Calculated properties

gas-phase reaction Ir(acac) + CH4 → IrH(acac)(CH3), acac: acetylacetonate by r2SCAN-D4//ωB97X-D3(BJ) (remark: the same calculation in ωB97M-V missed its lab check on transition metals' reaction enthalpies) → enthalpy change from reactants to products at 298 K -152.4 kJ mol⁻¹
intermediate species formed as PtHF5 and H2 undergo gas-phase protonolysis to PtH2F4 and HF, triplet, whose only reacting bonds are the old Pt-F and the new H-F by ωB97X-D3(BJ) → distance between the Pt and F atoms whose bond is broken in the reaction 2.39 Å, Mayer bond order for the platinum–fluorine bond that undergoes cleavage in the reaction 0.12, H···H separation for the bond broken by the reaction 6.20 Å, Mayer bond index of the scissile H–H bond 0.00, Pt–H distance (bond formed in the reaction) 5.68 Å, Mayer bond order of the new Pt–H bond made by the reaction 0.00
Si–H bond-breaking reaction of the model silicon cluster Si(SiH3)2F-H with NH2O⁻ in water, associative pathway, 3 additional explicit waters, etchant concentration 1 mol/L by LC-ωPBE-D3(BJ)/SMD//B3LYP-D4 (remark: this method missed its lab check) → ΔG_RC relative to isolated reactants (T = 25 °C) 25.7 kJ mol⁻¹, relative free energy ΔG of the adduct IM1 at 25 °C (separated reactants taken as zero) -26.8 kJ mol⁻¹, Gibbs free energy of TS2 (Si–O bond formation) relative to the separated reactants at 25 °C 21.2 kJ mol⁻¹, free energy of intermediate 2 (an adduct) with respect to the isolated reactants at 25 °C 4.6 kJ mol⁻¹, relative free energy of TS3 with respect to the isolated reactants (Si-H scission and H transfer, at 25 °C) 39.0 kJ mol⁻¹, Gibbs free energy of the product complex relative to the separated reactants at 25 °C -105.2 kJ mol⁻¹
near-interface Ge dangling bond with three Ge back-bonds at SiO2/Ge(001), 1.1 Å into the Ge from interface 2, total charge +1, reaction: Ge-H + H in a bond of the channel → bare Ge + H2 by HISS (remark: one path at one site in one model; not checked against measurements) → E(initial) w.r.t. isolated neutral DB + gas-phase H2 + hole at E_VBM(Ge) 0.11 eV, relative energy of the transition state (zero: isolated neutral dangling bond + gaseous H2 + hole at the top of the Ge valence band) 1.15 eV
CoSi2 (Fm-3m), cadmium at the silicon position by DFT-r2SCAN → net Bader charge of cadmium 0.26 e, local magnetic moment on Cd 0 Bohr magnetons, V_rel 10.0 Å³, nearest Cd–Co separation 2.45 Å, nearest Cd–Si separation 2.72 Å
Si0.5Ge0.5(100), with OH on each dimer's Si and H on its Ge, on alternate sides of the row, N atom (in C8H26N4Sn; bonded to 2 C and Sn; accepting an H bond from O) of reacted Sn(NMe2)4 (turned into C8H26N4Sn (with H2 from the slab, on Ge)), coverage 0.82 per nm² by r2SCAN+rVV10 (remark: one random arrangement of the alloy; other products may be lower) → N–C bond length 1.46 Å, N–Sn bond length 2.12 Å, acceptor···H separation in the H bond accepted from O–H 1.69 Å, vertical distance above the highest heavy atom of the adsorbate-free surface 2.0 Å
SiO2(101) (α-cristobalite, 4.9 single silanols/nm²), band of the C-O stretch of CO bonded to Ru (the lower in wavenumber of 2 such; one mode per cell) at the reacting site before the step O-Ru(C5H5)(CO)2* + H2O → O-Ru(OH)(CO)2* + CpH (earlier: RuCpEt(CO)2 binds at O-H and loses Et as C2H6), slab model with a cell area of 1.6 nm² by r2SCAN+rVV10 (remark: not checked against measurements) → out-of-plane IR intensity per cell 64 km/mol
zinc-blende ZnS (F-43m), N on S's site, charge -1, Td symmetry, local vibrational mode: the 2nd highest of 2, mostly of atoms other than the defect's N, in a phonon gap by DFT-r2SCAN → largest single-atom fractional contribution to the mode kinetic energy among the 4 Zn neighbors 1.96 Å away from the N of the defect 0.19, fraction of the mode's kinetic energy on a Zn atom 1.96 Å from the defect's N atom (2nd largest fraction among 4 such atoms) 0.19, mode KE fraction on one Zn at 1.96 Å from defect N (3rd highest of 4 values) 0.19, fraction of the mode's kinetic energy on a Zn atom 1.96 Å from the defect's N atom (4th largest fraction among 4 such atoms) 0.19
InGaZnO4 (R3m) with Se on 11.1% of the Ga sites (1.4×10²¹ cm⁻³), crystal with Ga and Zn in separate layers, periodic array of neutral dopants, at the undoped r2SCAN lattice, site symmetry m, no spin-orbit coupling by DFT-r2SCAN (remark: not checked against measurements; another form is close in energy, and other methods may prefer it) → doping-induced valence band edge shift (aligned at the host cores) -0.011 eV, remaining spectral weight at the top of the valence band 67 %, projection of the VBM state onto Se 1.0 %, valence band edge spin splitting (minority minus majority) 0.006 eV, dopant-induced CB edge shift (host-core reference) 0.384 eV, retained spectral weight at the conduction band minimum (CBM) 76 %
MgZn3Se4 (P-43m), interstitial Cu, an ordered alloy by DFT-HSE06 → closest copper–selenium distance, charge state +1 2.50 Å
polar orthorhombic (Pca21) ZrO2 with Nd on 6.25% of the cation sites and compensating vacancies on 1.56% of the O sites, (111) film, equibiaxial strain -2%, one SQS realization, cell contents Zr30Nd2O63 by DFT-PBEsol (remark: not checked against measurements) → average ion-clamped dielectric constant ε_∞ 5.44
BN in the cubic F-43m structure with 1.56% of the N atoms replaced by Si (1.3×10²¹ cm⁻³), neutral dopant in a 3m configuration, repeated periodically, cell clamped at the dopant-free r2SCAN lattice, SO coupling ignored by TASK on r2SCAN geometries (remark: not checked against measurements; another form is close in energy, and other methods may prefer it) → Si-projected weight of the conduction-band edge 2.2 %, spin splitting at the bottom of the conduction band (E_minority − E_majority) 0.028 eV
α-Al2O3 (R-3c), germanium-oxygen pair (Ge_Al–O_i), charge 0, spin 1/2, about C1 symmetry, nucleus: O with 3 Al at 1.83 to 2.03 Å and 1 Ge at 1.88 Å, 3.89 Å from the atom with the most spin by PBEsol on HSE06 geometries (remark: this charge is never the stable one) → isotropic hyperfine parameter a for ¹⁷O -24.3 MHz, axial component of the ¹⁷O hyperfine tensor, (A∥ − A_iso)/2 -7.30 MHz, Voronoi atomic spin population ρ 0.041 electrons
the reaction Hf(CH3NCH2)(N(CH3)2)2(Cp)* → Hf(N(CH3)2)2(Cp)* + CH3NCH2* on Si-terminated HfSi(210) (axes b < c < a) by r2SCAN+rVV10//rev-vdW-DF2 (remark: the same calculation in rev-vdW-DF2 missed its lab check; no saddle was found on the path) → top of the proposed energy profile, referenced to the adsorbed reactant 0.37 eV
α-AlF3 (01-12) surface with one additional AlF3 unit on it, reaction Al* + 3 F* + 3 Htfac(g) → Al(tfac)3(g) + 3 HF(g) (tfac = trifluoroacetylacetonate) at the added Al atom (originally bonded to 5 F), in-plane supercell area: 1.92 nm2 by rev-vdW-DF2//r2SCAN+rVV10 (remark: r2SCAN+rVV10 missed its lab check on which materials etch) → ΔE_rxn per atom removed (overall reaction) 1.83 eV
4H-SiC (P63mc), C on Si's site next to a vacancy of Si, on the hexagonal site of Si and the quasi-cubic site of Si, net spin 2 μB at charge 0 and 3 μB at charge -1, in a metastable form at charge 0 by DD-r2SCAN (remark: may be a broken-symmetry spin state; the spin is unsure; such values missed their lab check) → structural relaxation energy of the q = 0 state from the atomic positions of the q = -1 state 0.24 eV, Huang–Rhys factor S for relaxation in charge state 0 from the geometry of charge state -1 3.5, effective phonon frequency ħΩ for charge state 0 in the 0/-1 configuration coordinate diagram 56 meV, structural relaxation energy of the q = -1 state from the atomic positions of the q = 0 state 0.24 eV, Huang–Rhys factor S for relaxation in charge state -1 from the geometry of charge state 0 3.5, effective phonon frequency ħΩ for charge state -1 in the 0/-1 configuration coordinate diagram 56 meV
alpha-quartz GeO2 (P3_121), aluminum at the germanium position, charge +1, spin 1, about C2 symmetry, nucleus: O with 1 Al at 1.68 Å and 1 Ge at 1.72 Å, 2.72 Å from the atom with the most spin, mean of 2 alike by PBEsol on HSE06 geometries → isotropic hyperfine parameter a for ¹⁷O -4.76 MHz, axial component of the ¹⁷O hyperfine tensor, (A∥ − A_iso)/2 -7.93 MHz, ¹⁷O quadrupolar coupling constant C_Q -4.67 MHz, Voronoi atomic spin population ρ 0.162 electrons
AlSb (F-43m), platinum at the aluminum position, atoms exchanged with reservoirs of the pure elements by r2SCAN+rVV10 with HSE06 band edges (remark: not checked against measurements) → defect formation energy E^f for a mid-gap Fermi level 1.69 eV, defect charge state q (E_F at midgap) -1 e
ZrC (Fm-3m), interstitial B, most stable site, B next to 3 C and 1 Zr by DFT-r2SCAN (remark: rough, from a coarse k-mesh) → V_rel 7.7 Å³
bare TiO2 anatase (101) surface, O atom (bonded to C, and to Ti of the surface) of intact adsorbed acetone, adsorption density 0.86 nm⁻² by PBEsol ΔSCF on r2SCAN+rVV10 geometries → O 1s binding energy (referenced to the vacuum level of the adsorbate-free surface, calibrated to one measured line) 538.26 eV, O 1s core-level shift with respect to the substrate line 2.59 eV
H interstitial in amorphous In-Ga-Zn-O (In:Ga:Zn = 4:1:1), number of atoms: 174, sample index: 3 by r2SCAN + transition-state theory (remark: a learned potential made the glass; the activation energy is too high, to judge by measurements) → log D (base 10, D in cm²/s) for the +1 charge state at 100 °C -17.7, log D (base 10, D in cm²/s) for the +1 charge state at 200 °C -14.3, log D (base 10, D in cm²/s) for the +1 charge state at 300 °C -12.2, log D (base 10, D in cm²/s) for the +1 charge state at 400 °C -10.7
HCHO* dissociation to CH2* and O* on the Rh(111) surface with 1.9 preadsorbed EtCp ligands per nm², periodic surface cell of 1.57 square nanometres by harmonic transition-state theory on optB88-vdW//rev-vdW-DF2 (remark: the same calculation in rev-vdW-DF2 missed its lab check on clean surfaces' barriers; any barrier to entering the layer is left out) → log10 of the reactive sticking coefficient at 300 °C, neglecting site blocking by the layer -3.8
Σ3 (111)[1-10] symmetric tilt CSL boundary in CsCl-type IrAl with Ir substituted by W, 1 solute atom per 0.62 nm² by DFT-r2SCAN (remark: not checked against measurements; the fracture surfaces are metastable) → E_seg^FS (substitutional in bulk IrAl → lowest-energy site on either fracture surface, negative = bound) -0.69 eV
adsorbed Cr atom (Cr_ad) on free-standing monolayer 1T-SnS2 by DFT-HSE06 (remark: the adatom has sunk in, nearly as a split interstitial; such values missed their lab check) → E(+/0) - E_VBM 1.34 eV, E_CBM - E(+/0) 1.18 eV, charge-state transition energy E(+1/0) on the absolute vacuum scale -6.10 eV